Q: What does SevenNet-0+D3(BJ) (machine-learned potential) give for Al1 Ga1 O6 W1 in P-421m (+1% biaxial strain in the (001) plane)?
A: The total energy per atom referenced to zero strain is 2.099 meV/atom and the average in-plane stress (tensile positive) is 3.215 GPa.

Task: estimate the GFN1-xTB (tight binding) result for Al1 As1 (-3% uniaxial strain along [111]).
Answer: total energy per atom referenced to zero strain 5.817 meV/atom and uniaxial stress σ (positive in tension) -2.822 GPa

Task: estimate the PET-OMat-S+D3(BJ) (machine-learned potential) result for Zr2Se3S in Cm (-0.5% biaxial strain in the (100) plane).
Answer: total energy per atom referenced to zero strain 0.517 meV/atom and average in-plane stress (tensile positive) -0.694 GPa

Q: What does PET-OMAD-S (machine-learned potential) give for Cd1 Ga4 O8 Zn1 in F-43m (+1% uniaxial strain along [001])?
A: The total energy per atom referenced to zero strain is 0.384 meV/atom and the uniaxial stress σ (positive in tension) is 1.127 GPa.

Task: estimate the GGA-PBEsol result for O6 Si2 Sn1 in C2 (+5.4% shear strain between [001] and [010]).
Answer: total energy per atom referenced to zero strain 2.845 meV/atom and τ_shear 1.228 GPa

Task: estimate the r²SCAN result for In3SbP2 in I-4m2 (-1.5% biaxial strain in the (110) plane, other dimensions held).
Answer: total energy per atom referenced to zero strain 5.387 meV/atom and average in-plane stress (tensile positive) -2.072 GPa

Task: estimate the rigid-ion Morse (force field) result for MgZn7O8 in C2/m (+1% biaxial strain in the (001) plane).
Answer: total energy per atom referenced to zero strain 2.027 meV/atom and average in-plane stress (tensile positive) 3.470 GPa

Task: estimate the SevenNet-l3i5 (machine-learned potential) result for Br2 P2 Pt1 V2 in C2/m (-1% uniaxial strain along [100]).
Answer: total energy per atom referenced to zero strain 0.423 meV/atom and uniaxial stress σ (positive in tension) -0.695 GPa

Task: estimate the non-SCC DFTB (tight binding) result for low quartz (SiO2) (+2% uniaxial strain along [0001]).
Answer: total energy per atom referenced to zero strain 1.064 meV/atom and uniaxial stress σ (positive in tension) 1.364 GPa

Q: What does rigid-ion Morse (force field) give for cubic perovskite BaTiO3 (-1.2% biaxial strain in the (001) plane)?
A: The total energy per atom referenced to zero strain is 2.499 meV/atom and the average in-plane stress (tensile positive) is -2.647 GPa.

Q: What does PET-MAD-S 1.6 (machine-learned potential) give for Hf1 O8 Ta2 Zr1 in Pm (-1.5% uniaxial strain along [100])?
A: The total energy per atom referenced to zero strain is 1.066 meV/atom and the uniaxial stress σ (positive in tension) is -1.973 GPa.

Task: estimate the PBEsol+D3(BJ) result for KNbO3 in P4mm (+2.4% uniaxial strain along [100]).
Answer: total energy per atom referenced to zero strain 7.818 meV/atom and uniaxial stress σ (positive in tension) 8.202 GPa

Q: What does MACE-MPA-0 (machine-learned potential) give for α-Ga2O3 in R-3c (+1.6% biaxial strain in the (0001) plane)?
A: The total energy per atom referenced to zero strain is 6.410 meV/atom and the average in-plane stress (tensile positive) is 6.322 GPa.

Task: estimate the rigid-ion Morse (force field) result for Cu2O in Pn-3m (-1% uniaxial strain along [110]).
Answer: total energy per atom referenced to zero strain -0.449 meV/atom and uniaxial stress σ (positive in tension) 0.985 GPa

Task: estimate the GGA-PBE result for As1 Ga2 P1 in Cm (+1.5% biaxial strain in the (001) plane).
Answer: total energy per atom referenced to zero strain 3.899 meV/atom and average in-plane stress (tensile positive) 1.958 GPa

Q: What does SevenNet-0+D3(BJ) (machine-learned potential) give for As1 Bi5 Se3 Te3 in P3m1 (+3% biaxial strain in the (0001) plane, other dimensions held)?
A: The total energy per atom referenced to zero strain is 16.02 meV/atom and the average in-plane stress (tensile positive) is 2.629 GPa.

Task: estimate the PET-OMat-S (machine-learned potential) result for open-framework Si (Si24) in Cmcm (-2.25% biaxial strain in the (001) plane).
Answer: total energy per atom referenced to zero strain 12.96 meV/atom and average in-plane stress (tensile positive) -4.253 GPa

Task: estimate the GFN1-xTB (tight binding) result for wurtzite GaP in P63mc (-0.75% biaxial strain in the (0001) plane).
Answer: total energy per atom referenced to zero strain 1.297 meV/atom and average in-plane stress (tensile positive) -1.239 GPa

Task: estimate the GFN1-xTB (tight binding) result for w-BN in P63mc (+2% biaxial strain in the (10-10) plane).
Answer: total energy per atom referenced to zero strain 14.30 meV/atom and average in-plane stress (tensile positive) 18.69 GPa

Task: estimate the PET-OMAD-S+D3(BJ) (machine-learned potential) result for Ba1 O6 Sr1 Zr2 in Fm-3m (-2.4% biaxial strain in the (001) plane).
Answer: total energy per atom referenced to zero strain 20.73 meV/atom and average in-plane stress (tensile positive) -10.35 GPa

Task: estimate the GGA-PBE result for Ba1 O6 Sr1 Ti2 in Fm-3m (+0.8% uniaxial strain along [001]).
Answer: total energy per atom referenced to zero strain 0.569 meV/atom and uniaxial stress σ (positive in tension) 1.862 GPa

Task: estimate the SevenNet-0 (machine-learned potential) result for Nb1 O8 Ta1 Y2 in P2 (+3% uniaxial strain along [010]).
Answer: total energy per atom referenced to zero strain 3.014 meV/atom and uniaxial stress σ (positive in tension) 2.225 GPa

Q: What does MACE-MPA-0 (machine-learned potential) give for Ge1 Pt2 Si1 in Pmc21 (+2% biaxial strain in the (001) plane, other dimensions held)?
A: The total energy per atom referenced to zero strain is 12.71 meV/atom and the average in-plane stress (tensile positive) is 5.899 GPa.

Q: What does PET-OMAD-S (machine-learned potential) give for Al10 Mo1 W1 in P312 (-1.5% uniaxial strain along [11-20])?
A: The total energy per atom referenced to zero strain is 2.338 meV/atom and the uniaxial stress σ (positive in tension) is -3.394 GPa.